Simulation summary

1. amorphous InGaZnO4 (cooled at 270 K/ps), O atom (of a hydroxyl; neighbours In at 2.18 Å (which has 6 O), In at 2.23 Å (6 O); H at 0.992 Å; 0.99 Å from the defect) at interstitial H (charge -1; as a hydroxyl; nearest metals Zn at 2.6 Å, In at 2.6 Å, In at 2.7 Å, Ga at 3.0 Å and In at 3.4 Å): LAK on r²SCAN geometries (remark: such values missed their lab check; a learned potential made the glass; metals trap two of the electrons, and in HSE06 such forms are almost never as stable as charge +1) ¹⁷O QCC (C_Q) 6.45 MHz, asymmetry parameter of the nuclear quadrupole interaction 0.50